First-principles data

We ran DFT-PBEsol on a P dopant on an O site (P_O) (site 1 of 2) in orthorhombic ordered Sn0.5Si0.5O2 (space group C222_1) (6.25% P doping) and found that its lattice constant a is 7.394 Å, its lattice constant b is 7.409 Å, its lattice constant c is 7.507 Å, its mean distance from the doped site to its nearest neighbour is 2.244 Å and its change in volume per atom is 5.255 %.